Relaxed structures from a DFT study of the reaction O-H* + O-SiH2Cl* → (O)2SiH2* + HCl (later ligand exchange; following O-H* + SiH2Cl2 → O-SiH2Cl* + HCl; the grafted Si is bonded to one O of the surface) on hydroxylated α-Al2O3(0001), with 15.3 bridging OH per nm²

They can include metastable forms and reference structures, such as a clean host or a free molecule. Learned potentials proposed many of the starting structures, and made any amorphous part.

A slab (Al49H21O84Si), relaxed in r2SCAN+rVV10 with the first 35 atoms held:
155
Lattice="12.5758 0 0 -6.2879 10.891 0 0 0 22.5" pbc="T T F"
Al 0.001 0 6
Al 8.085 1.556 6
Al 3.594 3.112 6
Al -0.897 4.668 6
Al 7.187 6.224 6
Al 2.696 7.78 6
Al -1.796 9.335 6
O 11.002 0.59 6.137
O 1.299 1.069 6.137
O 3.871 1.453 6.137
O 6.511 2.146 6.137
O 9.383 2.625 6.137
O -0.621 3.009 6.137
O 2.019 3.702 6.137
O 4.892 4.181 6.137
O 7.464 4.565 6.137
O -2.472 5.258 6.137
O 0.401 5.737 6.137
O 2.972 6.121 6.137
O 5.612 6.814 6.137
O -4.091 7.293 6.137
O -1.519 7.677 6.137
O 1.121 8.369 6.137
O 3.994 8.848 6.137
O 6.565 9.233 6.137
O -3.37 9.925 6.137
O -0.498 10.404 6.137
O 2.074 10.789 6.137
Al 5.391 1.038 7.002
Al 0.899 2.594 7.002
Al 8.984 4.149 7.002
Al 4.492 5.705 7.002
Al 0.001 7.261 7.002
Al -4.49 8.817 7.002
Al 3.594 10.373 7.002
Al 2.695 0.519 7.279
Al 10.78 2.074 7.281
Al 6.289 3.632 7.281
Al 1.798 5.188 7.281
Al -2.694 6.743 7.281
Al 5.389 8.297 7.284
Al 0.899 9.855 7.279
O 4.274 0.068 8.274
O 6.791 0.563 8.275
O 9.601 0.935 8.276
O -0.215 1.617 8.278
O 2.298 2.111 8.274
O 5.106 2.491 8.278
O 7.87 3.181 8.281
O 10.381 3.677 8.281
O 0.617 4.041 8.273
O 3.377 4.736 8.282
O 5.891 5.228 8.278
O 8.703 5.602 8.286
O -1.116 6.287 8.281
O 1.399 6.782 8.281
O 4.204 7.154 8.288
O 6.971 7.842 8.284
O -3.091 8.337 8.278
O -0.285 8.711 8.275
O 2.478 9.402 8.28
O 4.991 9.89 8.278
O -4.775 10.265 8.28
Al 8.09 1.559 9.147
Al 3.592 3.111 9.149
Al -0.887 4.664 9.142
Al -1.794 9.338 9.139
Al 7.185 6.221 9.156
Al 2.692 7.783 9.164
Al 6.289 10.884 9.151
Al 5.389 1.048 9.606
Al 0.897 2.585 9.607
Al 8.986 4.158 9.616
Al 4.483 5.708 9.619
Al -0.002 7.255 9.612
Al -4.496 8.814 9.615
Al 3.592 10.365 9.61
O -0.637 3.219 10.444
O 2.211 3.58 10.447
O -0.684 10.307 10.445
O 8.365 0.13 10.453
O 11.186 0.469 10.464
O 1.112 0.958 10.465
O 3.872 1.675 10.462
O 6.697 2.04 10.467
O 9.2 2.525 10.465
O 4.71 4.078 10.464
O 7.47 4.794 10.469
O -2.28 5.159 10.497
O 0.21 5.614 10.454
O 2.948 6.342 10.486
O 5.796 6.698 10.473
O 8.308 7.191 10.479
O -1.516 7.896 10.469
O 1.296 8.267 10.456
O 3.794 8.736 10.471
O 6.559 9.447 10.468
O -3.185 9.812 10.464
Al 2.697 0.518 11.385
Al 10.78 2.056 11.383
Al 6.291 3.638 11.392
Al 1.796 5.167 11.383
Al -2.673 6.752 11.406
Al 5.368 8.284 11.399
Al 0.909 9.871 11.356
Al 12.553 0.002 11.721
Al 8.064 1.586 11.72
Al 3.577 3.135 11.717
Al -0.922 4.652 11.704
Al 7.178 6.25 11.729
Al -1.813 9.363 11.697
Al 2.626 7.775 11.756
O 0.637 4.154 12.496
O -0.263 8.92 12.542
O 6.944 0.451 12.604
H 4.821 0.607 12.644
O 9.602 1.095 12.562
O -0.421 1.526 12.621
O 2.452 1.995 12.606
H 0.335 2.136 12.626
O 5.115 2.662 12.57
O 7.668 3.103 12.629
O -2.038 3.539 12.611
O 3.145 4.647 12.608
O 6.055 5.117 12.615
O 8.734 5.785 12.582
O 1.461 6.678 12.642
O 4.183 7.31 12.567
O 6.754 7.763 12.635
O -2.9 8.214 12.615
O 2.26 9.323 12.62
O 5.128 9.771 12.606
H 3.035 9.91 12.642
O -4.765 10.424 12.568
O -2.212 10.874 12.62
H 8.423 3.714 12.655
H 3.86 5.299 12.681
O -1.198 6.19 12.69
H 7.486 8.403 12.654
H 7.368 0.155 13.414
H 2.846 1.717 13.436
H -1.644 3.262 13.442
H 0.88 4.261 13.419
H 6.44 4.829 13.446
H -0.163 9.303 13.414
H 9.772 1.349 13.468
H 5.273 2.923 13.476
H 8.867 6.044 13.494
H 4.326 7.493 13.494
H -2.536 8 13.477
H 5.487 9.489 13.45
H -4.608 10.694 13.473
Si 0.119 6.633 13.567
H -0.12 7.729 14.542
H 0.335 5.521 14.558

A slab (Al49H21O84Si), relaxed in r2SCAN+rVV10 with the first 35 atoms held:
155
Lattice="12.5758 0 0 -6.2879 10.891 0 0 0 22.5" pbc="T T F"
Al 0.001 0 6
Al 8.085 1.556 6
Al 3.594 3.112 6
Al -0.897 4.668 6
Al 7.187 6.224 6
Al 2.696 7.78 6
Al -1.796 9.335 6
O 11.002 0.59 6.137
O 1.299 1.069 6.137
O 3.871 1.453 6.137
O 6.511 2.146 6.137
O 9.383 2.625 6.137
O -0.621 3.009 6.137
O 2.019 3.702 6.137
O 4.892 4.181 6.137
O 7.464 4.565 6.137
O -2.472 5.258 6.137
O 0.401 5.737 6.137
O 2.972 6.121 6.137
O 5.612 6.814 6.137
O -4.091 7.293 6.137
O -1.519 7.677 6.137
O 1.121 8.369 6.137
O 3.994 8.848 6.137
O 6.565 9.233 6.137
O -3.37 9.925 6.137
O -0.498 10.404 6.137
O 2.074 10.789 6.137
Al 5.391 1.038 7.002
Al 0.899 2.594 7.002
Al 8.984 4.149 7.002
Al 4.492 5.705 7.002
Al 0.001 7.261 7.002
Al -4.49 8.817 7.002
Al 3.594 10.373 7.002
Al 2.696 0.519 7.282
Al 10.778 2.074 7.279
Al 6.289 3.631 7.282
Al 1.799 5.187 7.28
Al -2.696 6.742 7.28
Al 5.392 8.298 7.281
Al 0.899 9.856 7.281
O 4.277 0.068 8.284
O 6.789 0.559 8.278
O 9.597 0.931 8.277
O -0.214 1.621 8.277
O 2.298 2.118 8.284
O 5.107 2.49 8.282
O 7.867 3.176 8.278
O 10.379 3.67 8.27
O 0.617 4.047 8.282
O 3.374 4.732 8.286
O 5.888 5.224 8.279
O 8.698 5.6 8.276
O -1.114 6.29 8.277
O 1.401 6.783 8.283
O 4.203 7.153 8.28
O 6.973 7.846 8.276
O -3.088 8.341 8.277
O -0.28 8.712 8.284
O 2.475 9.399 8.282
O 4.992 9.893 8.276
O -4.771 10.271 8.275
Al -0.907 4.663 9.138
Al -6.284 10.888 9.146
Al 8.084 1.555 9.153
Al 3.602 3.108 9.16
Al 7.188 6.224 9.156
Al 2.697 7.781 9.153
Al -1.794 9.338 9.155
Al 5.393 1.038 9.62
Al 0.892 2.589 9.608
Al 8.97 4.148 9.612
Al 4.496 5.702 9.611
Al -0.007 7.271 9.606
Al -4.484 8.817 9.608
Al 3.59 10.374 9.61
O -0.634 3.234 10.444
O 5.8 6.714 10.445
O 6.573 9.466 10.448
O 8.361 0.115 10.463
O 11.189 0.477 10.462
O 1.117 0.969 10.466
O 3.874 1.68 10.476
O 6.691 2.035 10.471
O 9.198 2.515 10.456
O 2.206 3.588 10.481
O 4.686 4.08 10.484
O 7.459 4.787 10.461
O -2.292 5.149 10.457
O 0.207 5.644 10.459
O 2.967 6.329 10.481
O 8.302 7.188 10.461
O -1.521 7.9 10.464
O 1.31 8.234 10.492
O 3.808 8.739 10.458
O -3.18 9.815 10.468
O -0.675 10.293 10.471
Al 1.764 5.17 11.308
Al 2.703 0.516 11.391
Al 10.775 2.07 11.38
Al 6.288 3.639 11.42
Al -2.701 6.746 11.391
Al 5.416 8.31 11.354
Al 0.912 9.846 11.397
Al -0.017 0.029 11.718
Al 8.06 1.579 11.723
Al -0.952 4.687 11.705
Al 7.169 6.231 11.735
Al 2.692 7.785 11.736
Al -1.806 9.353 11.728
Al 3.581 3.131 11.751
O 0.593 4.21 12.515
O 8.715 5.762 12.55
O 4.276 7.333 12.543
O 6.94 0.431 12.604
O 9.604 1.094 12.561
O -0.424 1.548 12.619
O 2.449 1.991 12.618
H 0.331 2.16 12.633
O 5.111 2.673 12.606
O 7.657 3.091 12.614
O 10.52 3.552 12.6
O 6.054 5.111 12.608
H 5.162 5.482 12.631
O -1.322 6.207 12.621
O 6.779 7.777 12.602
O -2.943 8.228 12.604
H 7.543 8.377 12.628
O -0.262 8.85 12.57
O 2.287 9.305 12.631
O 5.151 9.782 12.598
O -4.766 10.437 12.562
O -2.21 10.872 12.632
H 4.827 0.601 12.671
H 8.383 3.731 12.68
O 3.182 4.619 12.721
H -0.591 6.845 12.657
H 3.034 9.927 12.657
O 1.725 6.596 12.766
H 2.849 1.702 13.443
H -1.673 3.271 13.434
H 4.445 7.65 13.431
H -2.592 7.941 13.45
H 5.563 9.492 13.416
H 7.304 0.18 13.455
H 9.768 1.352 13.468
H 5.331 3.066 13.455
H 0.666 4.372 13.46
H 8.84 5.937 13.481
H -0.09 9.095 13.479
H -4.598 10.681 13.472
Si 2.577 5.656 13.804
H 3.554 6.313 14.701
H 1.635 4.984 14.755
